DFT results

compound & case & method & remark & nuclear quadrupole coupling constant of ¹⁷O [MHz] \\
\hline
low quartz (SiO$_2$) & aluminum–fluorine complex (Al$_{\mathrm{Si}}$–F$_{\mathrm{i}}$), charge +1, spin 1/2, about C1 symmetry, nucleus: O with 1 Si at 1.66 Å and 1 Al at 1.74 Å, with the most spin & r²SCAN on HSE06 geometries & a lower, rearranged state exists; HSE06, which gave the structure, may spread the hole too far; the sign means little, as η is near 1 & -5.04 \\